First-principles data

ZrMnAl (space group Amm2) by r²SCAN → modulus of rigidity (G) 83 GPa, Young modulus 194 GPa
Ca3SbBO3 (space group P6_3/mmc) by diffusion Monte Carlo on cohesion (with LDA's fixed nodes) → diffusion Monte Carlo cohesive energy 5.40 eV/atom
RbKSiO3 (space group Ama2) by HSE → calculated bandgap energy 5.41 eV
Gd2ZrO5 (space group Cmcm) by r²SCAN (remark: not an altermagnet) → current spin polarization along the optimal direction 0.00 %, maximal altermagnetic spin-splitting energy 0.00 eV, average altermagnetic (AM) splitting of opposite-spin bands 0.000 eV
Na3BP2 (space group P21/c) by HSE06+D3 → calculated direct band gap 2.80 eV, mass density 1.82 g cm⁻³, formation energy with respect to competing phases 115 meV atom⁻¹ [expt.: density = 1.696 g/cm³ (monoclinic, single crystal, X-ray density)]
La11Mg9Ag4 (space group Cmmm) by r²SCAN → mass density 5.08 g cm⁻³, formation energy with respect to competing phases 13 meV atom⁻¹, E_coh per atom 3.10 eV/atom, total DOS at the Fermi energy 0.92 per eV per atom
GaAlSb2 (space group R3m) by r²SCAN → ε_∞ (r2SCAN) 12.28
V3Te (space group Pm-3n) by r2SCAN+rVV10 → ΔE_f -0.22 eV/atom
YCu4Al (space group Cmmm), (131)-oriented surface by r²SCAN → γ_surf 1.59 J/m2
Mg5SeS4 (space group I4/mmm) by diffusion Monte Carlo on cohesion (with LDA's fixed nodes) → diffusion Monte Carlo cohesive energy 3.85 eV/atom
B2 CoAl (space group Pm-3m), (211)-oriented surface by r²SCAN → work function Φ 4.57 eV
Ir2Ge3 (space group R-3c) by r²SCAN → mass density 11.11 g cm⁻³, formation energy with respect to competing phases 79 meV atom⁻¹, E_coh per atom 5.42 eV/atom, total DOS at the Fermi energy 0.61 per eV per atom
Gd3TaO7 (space group Cmcm) by r²SCAN → atomic volume 13.5 Å³/atom
La2CoH6 (space group Fm-3m) by r²SCAN → mass density 5.74 g cm⁻³, formation energy with respect to competing phases 59 meV atom⁻¹, E_coh per atom 3.51 eV/atom, total DOS at the Fermi energy 0.34 per eV per atom
MgPd8 (space group I4/mmm) by r²SCAN → ΔE_f -0.23 eV/atom
Rb2Au5In3 (space group C2/m) by r²SCAN → mass density 9.54 g cm⁻³, formation energy with respect to competing phases 43 meV atom⁻¹, E_coh per atom 2.90 eV/atom, total DOS at the Fermi energy 0.33 per eV per atom
MnTl3 (space group P4_2/mnm) by r²SCAN → atomic volume 26.7 Å³/atom
fcc FeH by r²SCAN → atomic volume 6.8 Å³/atom
BiCu3O6 (space group Cmmm) by r²SCAN → modulus of rigidity (G) 61 GPa, Young modulus 163 GPa
SrBi2W4O16 (space group C2/c) by HSE → calculated bandgap energy 4.42 eV
zinc-blende Ge0.5Si0.5 by HSE → calculated bandgap energy 1.08 eV [expt.: Ge0.5Si0.5 (alloy, amorphous): optical gap = 1.45 eV (film, hydrogenated a-Si,Ge:H, about 50 at.% Ge, glow discharge, Tauc plot)]
PdAu2 (space group P-3m1) by r²SCAN → atomic volume 16.6 Å³/atom
Mg2Cr3O8 (space group P63mc) by HSE → atomic volume 10.3 Å³/atom
Sc4GeS2 (space group I4_1/amd) by r²SCAN → atomic volume 19.7 Å³/atom